formula	space group	theory	remark	incompressibility [GPa]
Cs2Na3LiBiAs	Pm, no. 6	PET-OMat-S (machine-learned potential)	-	12
Ru2Ni	I4/mmm, no. 139	HISS	-	294
Mg2Pd	I4/mcm, no. 140	SevenNet-l3i5 (machine-learned potential)	-	59
Sr4SbBr5	C2/m, no. 12	DFT-PBEsol	-	14
Tl2SBr6	Fm-3m, no. 225	LC-ωPBE	-	15
Ni6SnPb	Cmmm	DFT-PBEsol	-	180
Y2NiGe	Amm2, no. 38	PET-OMat-S (machine-learned potential)	-	77
NaAlS2	R-3m, no. 166	DFT-PBEsol	-	63
CaHgCl2	R-3m	DFT-PBEsol	-	8
TiPdNiAl	F-43m, no. 216	DFT-PBEsol	-	176
ordered Cd0.25Mg0.75Se0.5S0.25Te0.25	Cm, no. 8	DFT-PBEsol	-	47
Sc4Al3N7	R-3m, no. 166	PET-OMat-S (machine-learned potential)	-	217
AgCo7	P4/mmm	EAM (force field)	-	164
AuPS2	Cm, no. 8	PET-OMAD-S+D3(BJ) (machine-learned potential)	-	50
TaRuPt4	F-43m, no. 216	DFT-PBEsol	-	273
CuAuTe2	P3m1, no. 156	DFT-PBEsol	-	63
CoFI	P21/m, no. 11	rVV10	-	24
CsAlSe3	Cc, no. 9	BEEF-vdW	-	11
RhInO4	P21/c, no. 14	HISS	-	212
La2NiRhGe6	Amm2, no. 38	DFT-HSE06	-	104
NbCu2Al	P63/mmc, no. 194	SevenNet-0 (machine-learned potential)	-	154
PdAg2I6	P-31m, no. 162	WC	-	46
Pb3SiGe4	Amm2, no. 38	DFT-HSE06	-	48
CuTiGe	I4/mmm, no. 139	PET-OMat-S (machine-learned potential)	-	129
Zr6HfAl	P-6m2, no. 187	MACE-MPA-0 (machine-learned potential)	-	101
Mn2GaC	C2/m, no. 12	DFT-PBEsol	doubtful: it relaxed to a cell whose proportions differ from the given one's by over 8%	183
Mg2ScCu3	P4/mmm, no. 123	DFT-HSE06	-	71
VZrCrRu	P4mm, no. 99	DFT-PBEsol	-	204
LaAg2SnGe	I4mm, no. 107	DFT-PBEsol	-	85
Ir2CuAl	P4/mmm, no. 123	PET-OMAD-S (machine-learned potential)	-	232
Zn3S2Te	P63mc, no. 186	PET-OMAD-S (machine-learned potential)	-	63
RbKNaAs	P63mc	PET-OMAD-S (machine-learned potential)	-	15